Formula & Space group & Functional & α(350 nm) [per μm] \\
\hline
NbSbO4 & Cc & r²SCAN with independent particles and HSE06's gap & 0.00 \\